Relaxed structures from a DFT study of these cases:
- P on Si's site with added H near the interface of HfO2 on Si(001)
- P on Si's site near the interface of HfO2 on Si(001)

They can include metastable forms and reference structures, such as a clean host or a free molecule. Learned potentials proposed many of the starting structures, and made any amorphous part.

A periodic cell (H5Hf39O90PSi103, charge +1, net moment 1 μB), relaxed in HSE06:
238
Lattice="10.8885 0 0 0 10.8885 0 -0.3885 -0.5417 31.6355" pbc="T T T"
O 1.307 9.313 0.178
O 1.179 4.108 0.287
Si 7.631 8.362 0.38
Si 0.153 10.454 0.406
Si 5.359 10.696 0.423
Si 2.398 3.041 0.53
Si 10.863 5.155 0.649
Si 5.819 4.937 0.737
Si 2.378 8.188 0.684
Si 7.434 3.149 0.752
Si 1.233 1.281 1.67
Si 9.318 9.445 1.688
Si 6.531 1.3 1.845
Si 9.299 3.991 1.916
Si 3.965 4.059 1.924
Si 6.689 6.766 1.885
Si 3.923 9.47 1.859
Si 1.135 6.707 1.962
Si 10.718 2.561 3.126
Si 8.004 10.827 3.099
Si 2.545 -0.024 3.156
Si 5.269 8.087 3.206
Si 10.615 8.108 3.183
Si 5.204 2.61 3.272
Si 2.576 5.397 3.257
Si 8.043 5.434 3.273
Si 9.348 1.259 4.515
Si 1.181 3.968 4.506
Si 6.623 4.017 4.538
Si 1.149 9.477 4.487
Si 6.655 9.469 4.504
Si 3.863 1.264 4.611
Si 3.904 6.759 4.594
Si 9.374 6.758 4.634
Si 5.277 -0.098 5.892
Si 10.687 -0.09 5.884
Si 2.509 2.642 5.924
Si 7.995 2.64 5.868
Si 10.748 5.347 5.897
Si 5.26 5.36 5.906
Si 2.504 8.117 5.881
Si 7.972 8.117 5.914
Si 1.144 1.272 7.249
Si 6.632 1.278 7.241
Si 9.36 3.994 7.228
Si 6.62 6.729 7.242
Si 3.895 9.436 7.235
Si 3.894 4.001 7.263
Si 1.193 6.722 7.264
Si 9.343 9.45 7.271
Si 2.524 -0.093 8.566
Si 7.976 -0.082 8.618
Si 5.262 2.628 8.601
Si 10.694 2.637 8.607
Si 2.549 5.362 8.628
Si 8.005 5.37 8.562
Si 5.234 8.053 8.59
Si 10.699 8.074 8.613
Si 3.869 1.252 9.927
Si 6.646 4.021 9.911
Si 1.191 9.441 9.947
Si 6.594 9.408 9.932
Si 9.342 1.282 9.968
Si 1.178 3.986 9.967
Si 3.907 6.709 9.998
Si 9.345 6.697 9.963
Si 5.183 -0.153 11.263
Si 10.73 -0.074 11.296
Si 2.521 2.587 11.314
Si 8 2.697 11.286
Si 5.305 5.333 11.316
Si 10.723 5.351 11.324
Si 7.934 8.033 11.287
Si 2.533 8.085 11.324
Si 6.57 1.272 12.471
Si 9.329 9.421 12.542
Si 3.919 3.945 12.624
Si 1.17 1.266 12.732
Si 9.377 4.004 12.705
Si 1.223 6.692 12.678
Si 6.605 6.692 12.726
Si 3.864 9.419 12.731
Si 7.952 -0.037 13.779
P 5.248 2.519 13.886
Si 10.659 8.075 13.928
Si 2.64 5.323 14.037
Si 2.532 -0.076 14.119
Si -0.139 2.678 14.102
Si 7.997 5.328 14.066
Si 5.21 8.034 14.083
Si 9.231 1.267 15.225
Si 6.586 3.795 15.21
Si 6.652 9.522 15.15
Si 9.399 6.717 15.4
Si 1.098 9.384 15.38
Si 3.974 1.308 15.451
Si 1.274 4.054 15.46
Si 3.878 6.685 15.533
Si 8.076 8.309 16.485
Si 10.319 10.579 16.524
Si 7.638 2.26 16.631
Si 1.959 7.574 16.582
Si 5.539 -0.024 16.703
Si 0.301 5.833 16.666
Si 2.917 2.985 16.803
H 6.289 4.968 16.753
O 6.642 1.086 17.234
O 9.179 9.465 17.175
Si 4.946 5.425 17.275
O 6.965 7.679 17.445
O 3.991 4.074 17.467
H 8.246 3.01 17.754
O 10.588 0.448 17.958
H 2.233 7.961 17.984
O 4.949 9.983 17.959
O 2.344 2.2 18.1
O -0.04 5.414 18.181
O 5.286 6.085 18.703
Hf 5.902 8.104 19.131
Hf 9.252 10.297 19.269
Hf 1.012 1.481 19.437
O 7.689 9.118 19.451
O 1.663 10.375 19.52
O 5.996 3.446 19.74
O 3.795 8.061 19.651
Hf 3.647 10.129 19.728
O 10.575 2.909 19.759
O 8.584 6.243 19.848
O 8.113 0.967 19.876
O 4.533 1.133 20.042
Hf 10.104 4.924 19.959
Hf 4.122 3.266 20.324
O 10.122 8.813 20.262
O 2.579 4.598 20.481
Hf 6.861 5.074 20.567
O 10.494 0.449 20.745
O 8.533 3.867 20.722
O 5.435 9.667 20.67
O 6.536 7.221 20.809
Hf 6.371 0.626 20.881
O 2.145 2.036 21.021
O 4.858 5.143 21.239
Hf 3.321 6.661 21.153
Hf 8.426 7.934 21.182
Hf 9.197 2.076 21.378
O 0.381 5.338 21.504
Hf 0.841 9.643 21.473
O 1.507 7.71 21.6
O 2.912 10.168 21.632
O 7.562 9.988 21.918
O 7.265 1.949 22.166
O 4.173 2.879 22.31
Hf 1.661 3.857 22.253
O 9.138 6.399 22.406
O 4.367 7.695 22.39
O -0.208 2.866 22.535
O 6.941 4.944 22.595
O 5.253 0.403 22.72
Hf 3.229 0.91 22.771
O 10.127 8.785 22.787
Hf 5.672 9.074 22.856
O 3.005 5.458 22.953
Hf 0.156 6.816 23.001
O 1.043 -0.218 23.277
Hf 5.028 4.583 23.321
O 7.449 8.037 23.272
O 9.226 0.829 23.379
O 2.045 2.312 23.644
Hf 8.613 9.825 23.759
Hf 0.216 1.53 24.077
Hf 6.749 1.531 24.114
O 0.838 5.094 24.054
Hf 7.863 6.073 24.056
O 1.608 7.776 24.357
O 3.29 -0.223 24.506
O 6.026 3.302 24.509
O 5.757 6.071 24.545
O 6.709 10.399 24.51
O 9.926 6.709 24.84
O 4.972 8.633 24.797
Hf 2.593 6.043 24.959
O 3.686 4.309 25.116
O 8.558 4.479 25.235
Hf 1.65 9.624 25.286
O 0.263 2.902 25.537
O 5.088 1.378 25.585
O 8.917 9.659 25.714
O 0.721 0.45 25.79
O 7.994 1.555 25.759
Hf 10.522 4.839 25.775
O 7.659 7.106 25.876
Hf 4.774 10.322 25.932
Hf 5.682 7.294 26.158
Hf 4.395 3.047 26.433
O 3.651 6.877 26.494
O 1.41 5.699 26.555
Hf 9.427 7.804 26.595
Hf 7.796 3.328 26.842
O 0.359 8.749 26.757
O 3.052 9.538 26.799
O 5.944 4.242 26.933
O 6.223 9.226 27.076
Hf 8.023 -0.098 27.315
O 2.517 2.739 27.349
Hf 0.486 1.863 27.361
O 9.78 3.416 27.352
O 9.903 6.023 27.517
O 9.826 0.536 27.875
O 4.507 0.349 27.955
O 7.091 1.726 28.006
Hf 2.344 6.697 28.137
O 6.121 6.763 28.148
O 8.905 8.944 28.218
O 1.439 0.255 28.552
O 7.836 4.342 28.746
O 3.685 5.313 28.689
Hf -0.06 9.762 28.698
O 4.743 2.973 28.768
Hf 3.127 9.964 28.824
Hf 5.87 4.912 28.911
Hf 10.093 4.647 29.022
O 1.654 8.498 29.012
O 0.537 3.01 29.086
O 6.951 -0.408 29.198
Hf 2.51 3.648 29.168
O 1.21 5.392 29.188
O 4.383 8.474 29.244
Hf 6.365 8.518 29.203
Hf 5.654 1.192 29.288
O 7.482 7.354 30.491
O 10.22 10.244 30.532
O 4.442 -0.022 30.655
O 2.769 2.426 30.735
O 5.35 4.824 30.82
H 7.251 2.274 30.905
O 9.776 5.102 30.923
H 2.636 6.974 31.161
O 6.09 9.009 31.576

A periodic cell (H5Hf39O90PSi103, charge +1, net moment 1 μB), relaxed in HSE06:
238
Lattice="10.8885 0 0 0 10.8885 0 -0.3885 -0.5417 31.6355" pbc="T T T"
O 1.348 9.344 0.186
O 1.201 4.127 0.307
Si 7.649 8.378 0.39
Si 0.178 10.471 0.41
Si 5.382 10.709 0.442
Si 2.42 3.06 0.55
Si 5.848 4.956 0.738
Si -0.004 5.174 0.663
Si 2.408 8.213 0.702
Si 7.466 3.171 0.759
Si 1.252 1.302 1.686
Si 9.343 9.464 1.697
Si 6.56 1.323 1.854
Si 9.322 4.015 1.938
Si 3.994 4.085 1.935
Si 6.711 6.784 1.899
Si 3.947 9.493 1.885
Si 1.158 6.733 1.973
Si 8.035 -0.035 3.112
Si 10.744 2.588 3.147
Si 2.568 0.003 3.177
Si 5.297 8.111 3.228
Si 10.642 8.135 3.198
Si 5.239 2.637 3.282
Si 2.604 5.427 3.27
Si 8.067 5.46 3.295
Si 9.374 1.286 4.537
Si 1.21 4 4.524
Si 1.174 9.504 4.511
Si 6.685 9.499 4.52
Si 3.897 1.296 4.623
Si 6.648 4.042 4.563
Si 3.928 6.789 4.618
Si 9.401 6.788 4.651
Si 5.309 -0.066 5.911
Si 10.718 -0.058 5.91
Si 2.551 2.68 5.934
Si 8.025 2.671 5.896
Si 5.284 5.388 5.931
Si 10.776 5.382 5.919
Si 2.532 8.15 5.911
Si 8.003 8.151 5.932
Si 1.196 1.308 7.256
Si 6.657 1.313 7.269
Si 3.915 4.04 7.299
Si 9.393 4.028 7.256
Si 1.217 6.756 7.297
Si 6.652 6.76 7.256
Si 3.929 9.473 7.262
Si 9.369 9.484 7.297
Si 2.565 -0.045 8.595
Si 8.004 -0.045 8.645
Si 5.289 2.668 8.633
Si 10.764 2.681 8.613
Si 8.03 5.407 8.588
Si 5.267 8.077 8.608
Si 10.722 8.111 8.646
Si 2.57 5.401 8.675
Si 6.666 4.067 9.944
Si 3.898 1.307 9.976
Si 9.414 1.326 9.951
Si 1.203 4.029 10.03
Si 3.941 6.749 10.035
Si 9.364 6.732 9.998
Si 6.619 9.433 9.954
Si 1.227 9.485 9.964
Si 8.098 2.762 11.248
Si 5.208 -0.126 11.282
Si -0.122 -0.032 11.312
Si 2.564 8.138 11.348
Si 7.957 8.067 11.329
Si 2.558 2.638 11.391
Si 5.333 5.377 11.374
Si 10.726 5.395 11.387
Si 6.812 1.183 12.315
Si 9.396 9.433 12.558
Si 3.884 4.079 12.719
Si 1.235 6.764 12.705
Si 1.172 1.318 12.772
Si 9.361 4.053 12.779
Si 6.617 6.745 12.786
Si 3.878 9.476 12.772
H 5.977 2.06 13.448
Si 8.045 -0.033 13.774
Si 10.7 8.119 13.952
Si 2.61 5.438 14.102
Si 5.204 8.085 14.129
Si 2.527 -0.021 14.155
Si -0.137 2.728 14.151
Si 7.971 5.38 14.167
P 4.995 2.961 14.378
Si 6.646 9.619 15.125
Si 9.215 1.325 15.259
Si 9.419 6.786 15.414
Si 1.094 9.44 15.422
Si 1.262 4.126 15.501
Si 3.865 1.354 15.593
Si 6.54 4.11 15.638
Si 3.885 6.75 15.625
Si 8.062 8.377 16.435
Si 10.288 -0.267 16.556
Si 1.944 7.635 16.65
Si 5.517 0.024 16.716
Si 7.642 2.31 16.716
Si 0.286 5.889 16.719
Si 2.837 3.028 16.907
Si 5.076 5.268 17.134
O 9.147 9.503 17.181
O 6.599 1.149 17.268
O 6.92 7.7 17.322
O 3.977 4.066 17.55
H 8.345 2.899 17.881
O 4.93 9.965 17.914
O 10.557 0.44 18.01
H 2.168 8.045 18.052
O -0.051 5.418 18.218
O 2.29 2.353 18.273
O 5.68 5.802 18.544
Hf 5.957 8.023 19.075
Hf 9.21 10.247 19.316
O 7.718 8.98 19.405
Hf 0.972 1.418 19.478
O 1.652 10.321 19.529
O 3.889 7.925 19.576
Hf 3.656 10.033 19.708
O 10.542 2.85 19.785
O 8.061 0.909 19.886
O 4.315 1.091 19.944
O 8.557 6.152 19.857
Hf 10.093 4.867 19.983
O 5.961 3.037 20.052
Hf 3.934 3.193 20.264
O 10.103 8.764 20.305
O 2.477 4.586 20.507
Hf 6.823 4.967 20.492
O 5.489 9.747 20.585
O 8.494 3.788 20.681
O 10.468 0.393 20.777
Hf 6.227 0.913 20.788
O 6.511 7.139 20.76
O 2.075 2.003 21.067
O 4.807 5.077 21.084
Hf 3.323 6.64 21.154
Hf 8.381 7.868 21.187
Hf 9.192 2.017 21.398
Hf 0.84 9.592 21.48
O 0.332 5.293 21.55
O 1.507 7.662 21.584
O 2.927 10.094 21.622
O 7.618 9.894 21.885
O 7.295 1.939 22.204
O 4.035 2.894 22.271
Hf 1.643 3.835 22.306
O 4.407 7.704 22.327
O 9.129 6.368 22.425
O 6.893 4.946 22.525
O 5.222 0.464 22.641
O -0.235 2.838 22.561
Hf 3.174 0.871 22.761
O 10.176 8.753 22.846
Hf 5.698 9.128 22.768
O 3.027 5.468 22.945
Hf 0.149 6.785 23.012
O 1.074 -0.221 23.259
Hf 5.001 4.556 23.254
O 7.418 7.981 23.256
O 9.228 0.779 23.395
O 2.024 2.276 23.682
Hf 8.612 9.773 23.727
Hf 7.838 6.026 24.04
Hf 0.199 1.497 24.098
Hf 6.763 1.505 24.121
O 0.859 5.063 24.069
O 5.942 3.255 24.436
O 1.621 7.752 24.353
O 6.679 10.373 24.421
O 3.298 -0.243 24.501
O 5.738 6.013 24.529
O 9.928 6.667 24.848
O 4.981 8.607 24.763
Hf 2.606 6.022 24.964
O 3.662 4.279 25.095
O 8.548 4.433 25.235
Hf 1.654 9.596 25.28
O 5.127 1.336 25.613
O 0.248 2.875 25.551
O 8.862 9.626 25.712
O 0.726 0.419 25.795
O 7.986 1.53 25.771
Hf 10.517 4.817 25.783
O 7.656 7.059 25.856
Hf 4.778 10.279 25.912
Hf 5.682 7.271 26.117
Hf 4.399 3.021 26.396
O 3.661 6.853 26.497
O 1.413 5.683 26.559
Hf 9.415 7.784 26.583
O 0.346 8.732 26.74
O 3.053 9.506 26.794
Hf 7.815 3.299 26.878
O 5.955 4.192 26.916
O 6.227 9.201 27.059
Hf 8.027 -0.125 27.327
O 2.529 2.709 27.345
Hf 0.499 1.84 27.369
O 9.794 3.403 27.372
O 9.904 6.005 27.523
O 9.836 0.51 27.873
O 4.51 0.316 27.959
O 7.119 1.703 28.038
Hf 2.349 6.672 28.134
O 6.121 6.738 28.128
O 8.911 8.918 28.22
O 1.446 0.229 28.556
O 3.693 5.289 28.687
Hf -0.058 9.736 28.697
O 4.749 2.95 28.774
O 7.837 4.33 28.755
Hf 3.131 9.937 28.816
Hf 5.866 4.89 28.899
Hf 10.115 4.638 29.034
O 1.652 8.469 28.999
O 0.554 2.988 29.094
O 6.948 -0.443 29.193
Hf 2.529 3.621 29.164
O 1.223 5.371 29.195
Hf 6.366 8.485 29.189
Hf 5.652 1.166 29.285
O 4.386 8.454 29.257
O 7.49 7.361 30.501
O 10.236 10.237 30.533
O 4.458 -0.022 30.671
O 2.785 2.43 30.754
O 5.375 4.837 30.818
H 7.296 2.293 30.919
O 9.794 5.105 30.932
H 2.67 6.997 31.182
O 6.104 9.018 31.602

A periodic cell (H5Hf39O90PSi103), relaxed in HSE06:
238
Lattice="10.8885 0 0 0 10.8885 0 -0.3885 -0.5417 31.6355" pbc="T T T"
O 1.368 9.4 0.171
O 1.209 4.183 0.291
Si 7.658 8.42 0.407
Si 0.177 10.506 0.407
Si 5.405 10.756 0.462
Si 2.405 3.095 0.573
Si 5.849 4.995 0.736
Si 10.876 5.216 0.652
Si 2.417 8.264 0.71
Si 7.467 3.212 0.772
Si 1.236 1.345 1.698
Si 9.348 9.511 1.711
Si 6.564 1.376 1.884
Si 3.991 4.135 1.935
Si 9.323 4.066 1.948
Si 6.706 6.829 1.902
Si 3.953 9.548 1.895
Si 1.149 6.784 1.965
Si 8.044 0.02 3.131
Si 2.57 0.058 3.188
Si 10.742 2.643 3.164
Si 5.301 8.166 3.238
Si 10.648 8.188 3.211
Si 5.237 2.703 3.301
Si 2.603 5.484 3.269
Si 8.067 5.516 3.303
Si 1.213 4.059 4.535
Si 1.176 9.563 4.525
Si 6.686 9.558 4.536
Si 9.375 1.346 4.56
Si 3.89 1.363 4.639
Si 6.647 4.112 4.583
Si 3.926 6.848 4.625
Si 9.398 6.848 4.664
Si 5.311 0.007 5.922
Si 10.723 0.005 5.93
Si 8.024 2.737 5.913
Si 10.78 5.445 5.929
Si 2.536 8.213 5.922
Si 2.545 2.744 5.961
Si 5.288 5.468 5.955
Si 8.008 8.218 5.951
Si 1.183 1.375 7.291
Si 6.66 1.382 7.292
Si 3.923 4.108 7.314
Si 9.394 4.098 7.268
Si 1.221 6.821 7.307
Si 6.648 6.855 7.291
Si 3.922 9.555 7.269
Si 9.372 9.553 7.32
Si 2.564 0.024 8.623
Si 10.739 2.747 8.648
Si 8.037 5.484 8.596
Si 5.269 8.206 8.639
Si 8.016 0.032 8.675
Si 5.292 2.738 8.656
Si 2.581 5.474 8.683
Si 10.733 8.182 8.661
Si 3.898 1.375 10.003
Si 9.394 1.399 10.019
Si 1.218 4.085 10.028
Si 6.683 4.145 9.953
Si 9.372 6.808 10.008
Si 3.945 6.853 10.026
Si 1.224 9.554 9.999
Si 6.608 9.571 10.014
Si 8.044 2.816 11.319
Si 5.333 5.479 11.336
Si 7.953 8.155 11.32
Si 5.238 0.047 11.392
Si -0.1 0.053 11.362
Si 2.575 2.721 11.41
Si -0.136 5.454 11.368
Si 2.585 8.219 11.376
Si 6.571 1.565 12.617
Si 9.332 9.556 12.562
Si 4.019 4.09 12.687
Si 1.265 6.795 12.696
Si 1.244 1.365 12.837
Si 9.401 4.112 12.757
Si 6.643 6.806 12.769
Si 3.893 9.573 12.804
Si 7.943 0.112 13.789
Si 10.647 8.14 13.889
P 5.219 2.736 14.062
Si 2.674 5.422 14.074
Si 8.008 5.418 14.129
Si 5.231 8.147 14.112
Si -0.116 2.777 14.155
Si 2.559 -0.005 14.27
Si 6.632 9.689 15.163
Si 9.243 1.349 15.264
Si 1.071 9.405 15.321
Si 6.553 4.062 15.413
Si 9.454 6.79 15.364
Si 1.353 4.091 15.51
Si 3.916 6.786 15.584
Si 3.238 0.688 16.449
Si 8.114 8.401 16.375
Si 10.35 -0.265 16.499
Si 7.6 2.333 16.626
Si 1.962 7.659 16.592
Si 0.345 5.883 16.659
Si 5.452 0.001 16.822
Si 2.923 2.948 16.958
Si 5.153 5.263 16.993
O 9.185 9.524 17.163
O 6.496 1.244 17.253
O 7.058 7.693 17.337
O 4.093 4.051 17.395
H 8.236 2.951 17.824
O 10.609 0.44 17.974
H 2.143 8.117 17.989
O 5.235 9.833 18.11
O -0.026 5.431 18.173
O 5.735 5.829 18.43
O 2.431 2.652 18.537
H 6.308 2.67 18.942
Hf 5.976 7.989 18.993
Hf 9.262 10.219 19.24
Hf 1.038 1.381 19.373
O 7.705 9.022 19.462
O 5.921 3.242 19.612
O 3.859 7.854 19.558
Hf 3.647 9.976 19.641
O 1.633 10.276 19.583
O 8.064 0.86 19.822
O 10.588 2.813 19.761
Hf 10.121 4.835 19.894
O 8.617 6.181 19.852
O 4.496 0.999 19.995
Hf 3.875 3.133 20.212
O 10.116 8.738 20.26
Hf 6.845 5.052 20.408
O 8.461 3.768 20.53
O 2.456 4.547 20.536
O 10.469 0.385 20.73
O 6.534 7.114 20.732
O 5.377 9.529 20.705
Hf 6.333 0.465 20.862
O 2.114 1.931 21.041
O 4.813 4.981 20.997
Hf 3.286 6.555 21.098
Hf 8.412 7.851 21.161
Hf 9.17 2.007 21.291
O 0.289 5.249 21.517
Hf 0.838 9.563 21.453
O 1.492 7.615 21.575
O 2.927 10.061 21.609
O 7.519 9.896 21.915
O 7.248 1.862 22.078
O 4.105 2.808 22.226
Hf 1.59 3.779 22.285
O 6.882 4.95 22.448
O 9.101 6.327 22.425
O 4.382 7.515 22.356
O 10.602 2.779 22.535
O 5.24 0.347 22.702
Hf 3.21 0.837 22.72
O 10.085 8.697 22.782
Hf 5.613 8.961 22.817
O 3.015 5.354 22.923
Hf 0.122 6.74 22.99
Hf 5.02 4.488 23.2
O 1.013 -0.318 23.269
O 7.386 7.945 23.251
O 9.148 0.733 23.394
O 1.994 2.209 23.63
Hf 8.563 9.718 23.749
Hf 6.773 1.455 24.042
O 0.833 5.006 24.032
Hf 7.812 5.977 24.019
Hf 0.164 1.426 24.06
O 6.081 3.241 24.325
O 1.607 7.685 24.338
O 3.273 -0.281 24.485
O 5.718 5.964 24.513
O 6.657 10.324 24.514
O 9.916 6.624 24.834
O 4.917 8.548 24.769
Hf 2.605 5.939 24.923
O 3.676 4.188 25.088
O 8.532 4.4 25.202
Hf 1.64 9.545 25.253
O 5.087 1.358 25.547
O 0.219 2.812 25.513
O 7.966 1.484 25.749
O 8.887 9.581 25.701
O 0.703 0.367 25.776
Hf 10.493 4.758 25.755
O 7.632 7.025 25.841
Hf 4.79 10.277 25.87
Hf 5.655 7.218 26.121
Hf 4.324 2.953 26.453
O 1.394 5.599 26.514
O 3.632 6.78 26.477
Hf 9.406 7.73 26.573
O 0.342 8.665 26.729
Hf 7.763 3.257 26.819
O 3.059 9.455 26.762
O 5.902 4.143 26.89
O 6.201 9.159 27.041
Hf 7.998 -0.153 27.289
Hf 0.45 1.791 27.345
O 9.749 3.349 27.331
O 2.462 2.667 27.363
O 9.883 5.949 27.497
O 4.486 0.314 27.911
O 9.807 0.456 27.858
O 7.097 1.678 28.007
Hf 2.282 6.607 28.09
O 6.08 6.706 28.131
O 8.89 8.866 28.206
O 1.418 0.182 28.53
O 7.802 4.301 28.717
O 3.632 5.248 28.683
Hf -0.085 9.693 28.696
Hf 3.109 9.89 28.749
O 4.708 2.92 28.769
Hf 5.822 4.849 28.881
Hf 10.037 4.581 29.015
O 1.645 8.419 28.969
O 0.48 2.936 29.087
O 6.939 -0.461 29.153
Hf 2.445 3.592 29.182
O 1.158 5.324 29.163
Hf 6.378 8.468 29.184
Hf 5.63 1.137 29.266
O 4.41 8.498 29.295
O 7.501 7.39 30.519
O 10.221 10.232 30.52
O 4.506 0.037 30.692
O 2.748 2.425 30.764
O 5.383 4.847 30.803
H 7.288 2.323 30.931
O 9.771 5.1 30.908
H 2.679 7.043 31.192
O 6.126 9.065 31.619

A periodic cell (H5Hf39O90PSi103), relaxed in HSE06:
238
Lattice="10.8885 0 0 0 10.8885 0 -0.3885 -0.5417 31.6355" pbc="T T T"
O 1.356 9.34 0.181
O 1.204 4.122 0.306
Si 7.653 8.376 0.387
Si 0.184 10.465 0.405
Si 5.393 10.712 0.447
Si 2.424 3.055 0.549
Si 5.854 4.952 0.735
Si -0.001 5.17 0.663
Si 2.417 8.21 0.702
Si 7.473 3.166 0.761
Si 1.257 1.295 1.686
Si 9.35 9.458 1.696
Si 6.571 1.32 1.862
Si 9.328 4.011 1.942
Si 4 4.079 1.934
Si 6.718 6.78 1.898
Si 3.956 9.491 1.887
Si 1.164 6.729 1.972
Si 8.044 -0.042 3.117
Si 2.574 -0.003 3.18
Si 10.751 2.582 3.151
Si 5.303 8.105 3.23
Si 10.649 8.13 3.201
Si 5.245 2.632 3.287
Si 2.61 5.421 3.269
Si 8.071 5.455 3.299
Si 9.383 1.278 4.543
Si 1.218 3.994 4.528
Si 1.181 9.497 4.516
Si 6.693 9.491 4.525
Si 3.905 1.289 4.628
Si 6.654 4.036 4.57
Si 3.934 6.781 4.621
Si 9.408 6.782 4.655
Si 5.316 -0.074 5.918
Si 10.726 -0.064 5.918
Si 2.559 2.675 5.94
Si 8.032 2.662 5.903
Si 5.288 5.38 5.938
Si 10.783 5.374 5.925
Si 2.538 8.141 5.917
Si 8.01 8.142 5.94
Si 1.204 1.306 7.262
Si 6.665 1.302 7.28
Si 3.924 4.029 7.312
Si 9.4 4.02 7.264
Si 1.225 6.746 7.306
Si 6.654 6.752 7.263
Si 3.935 9.464 7.27
Si 9.377 9.475 7.304
Si 2.573 -0.047 8.601
Si 5.298 2.656 8.649
Si 10.772 2.674 8.623
Si 8.03 5.396 8.593
Si 5.271 8.068 8.619
Si 8.014 -0.057 8.657
Si 2.577 5.39 8.688
Si 10.73 8.101 8.655
Si 3.911 1.286 9.993
Si 9.427 1.317 9.96
Si 1.213 4.016 10.049
Si 6.685 4.049 9.961
Si 9.368 6.716 10.001
Si 6.623 9.421 9.964
Si 1.24 9.478 9.968
Si 3.951 6.733 10.05
Si 5.238 -0.132 11.301
Si -0.107 -0.04 11.32
Si 8.101 2.724 11.265
Si 7.96 8.049 11.333
Si 2.578 2.628 11.409
Si 5.337 5.349 11.389
Si 10.724 5.385 11.396
Si 2.572 8.133 11.354
Si 6.725 1.266 12.407
Si 9.376 9.448 12.554
Si 3.888 4.069 12.749
Si 1.206 6.79 12.702
Si 1.186 1.308 12.787
Si 9.365 4.034 12.787
Si 6.62 6.725 12.794
Si 3.893 9.466 12.78
H 5.945 2.069 13.385
Si 8.023 -0.019 13.756
Si 10.673 8.134 13.951
Si 2.582 5.453 14.075
Si 5.206 8.058 14.145
Si 2.543 -0.035 14.174
Si -0.118 2.722 14.17
Si 7.963 5.349 14.181
P 4.66 3.236 14.71
Si 6.674 9.588 15.118
Si 9.229 1.297 15.247
Si 9.43 6.759 15.405
Si 1.105 9.417 15.421
Si 1.316 4.108 15.512
Si 3.877 1.303 15.644
Si 3.892 6.688 15.631
Si 6.541 4.072 15.659
Si 8.089 8.356 16.429
Si 10.305 10.604 16.548
Si 1.958 7.606 16.641
Si 5.546 -0.019 16.713
Si 7.657 2.276 16.702
Si 0.3 5.861 16.704
Si 2.917 3.02 16.929
Si 5.127 5.231 17.175
O 9.164 9.49 17.188
O 6.623 1.11 17.274
O 6.948 7.693 17.33
O 4.042 4.035 17.707
H 8.366 2.855 17.87
O 4.972 9.927 17.935
O 10.563 0.443 18.002
H 2.158 8.031 18.044
O -0.063 5.416 18.21
O 2.321 2.434 18.35
O 5.71 5.828 18.582
Hf 5.965 8.034 19.057
Hf 9.204 10.259 19.305
O 7.715 8.994 19.409
Hf 0.97 1.43 19.456
O 1.657 10.336 19.521
O 3.892 7.936 19.579
Hf 3.66 10.038 19.702
O 10.532 2.855 19.784
O 8.049 0.917 19.89
O 4.294 1.105 19.926
O 8.553 6.171 19.86
Hf 10.084 4.877 19.969
O 5.937 3.048 20.053
Hf 3.89 3.216 20.162
O 10.104 8.777 20.293
O 2.455 4.609 20.499
Hf 6.807 4.994 20.474
O 5.483 9.78 20.603
O 8.476 3.799 20.654
O 10.462 0.402 20.771
Hf 6.206 0.971 20.771
O 6.509 7.173 20.777
O 2.05 2.005 21.066
O 4.791 5.101 21.06
Hf 3.318 6.654 21.141
Hf 8.383 7.881 21.186
Hf 9.189 2.033 21.38
O 0.318 5.295 21.546
Hf 0.834 9.603 21.467
O 1.494 7.672 21.576
O 2.918 10.111 21.618
O 7.63 9.883 21.888
O 7.296 1.964 22.197
O 3.996 2.925 22.224
Hf 1.648 3.836 22.289
O 4.393 7.719 22.325
O 9.118 6.368 22.427
O 6.874 4.953 22.513
O 5.223 0.506 22.634
O -0.241 2.843 22.558
Hf 3.179 0.903 22.731
Hf 5.702 9.134 22.74
O 10.161 8.749 22.834
O 3.017 5.482 22.936
Hf 0.14 6.785 23
Hf 4.979 4.554 23.219
O 1.051 -0.232 23.264
O 7.409 7.982 23.271
O 9.212 0.788 23.401
O 2.02 2.277 23.679
Hf 8.608 9.776 23.722
Hf 7.82 6.026 24.03
Hf 0.193 1.501 24.085
Hf 6.763 1.511 24.106
O 0.853 5.068 24.064
O 1.613 7.756 24.346
O 5.906 3.247 24.412
O 6.665 10.38 24.405
O 3.296 -0.228 24.485
O 5.721 6.008 24.522
O 9.921 6.668 24.845
O 4.974 8.607 24.754
Hf 2.598 6.027 24.951
O 3.643 4.28 25.08
O 8.537 4.43 25.23
Hf 1.65 9.608 25.253
O 0.237 2.877 25.543
O 5.136 1.336 25.62
O 8.843 9.624 25.711
O 0.723 0.425 25.79
O 7.974 1.531 25.774
Hf 10.508 4.82 25.773
O 7.646 7.048 25.86
Hf 4.776 10.281 25.891
Hf 5.672 7.271 26.103
Hf 4.393 3.025 26.371
O 3.653 6.851 26.494
O 1.405 5.681 26.551
Hf 9.407 7.785 26.573
O 0.335 8.742 26.725
O 3.049 9.508 26.776
Hf 7.811 3.297 26.878
O 5.949 4.186 26.908
O 6.221 9.203 27.052
Hf 8.017 -0.123 27.324
O 2.525 2.707 27.335
Hf 0.493 1.841 27.358
O 9.79 3.403 27.369
O 9.901 6.007 27.52
O 9.831 0.509 27.867
O 4.505 0.314 27.955
O 7.123 1.707 28.048
Hf 2.338 6.664 28.122
O 6.106 6.737 28.123
O 8.906 8.916 28.218
O 1.442 0.227 28.549
O 3.686 5.287 28.684
Hf -0.063 9.734 28.682
O 4.742 2.95 28.774
O 7.831 4.335 28.751
Hf 3.124 9.932 28.789
Hf 5.857 4.888 28.892
Hf 10.112 4.637 29.029
O 1.647 8.462 28.981
O 0.551 2.984 29.088
O 6.943 -0.444 29.188
Hf 2.527 3.614 29.156
O 1.218 5.364 29.191
Hf 6.364 8.484 29.181
Hf 5.643 1.164 29.282
O 4.387 8.467 29.266
O 7.489 7.361 30.496
O 10.242 10.228 30.527
O 4.475 -0.008 30.683
O 2.782 2.427 30.748
O 5.38 4.834 30.815
H 7.306 2.286 30.923
O 9.796 5.097 30.93
H 2.677 6.995 31.181
O 6.112 9.018 31.606
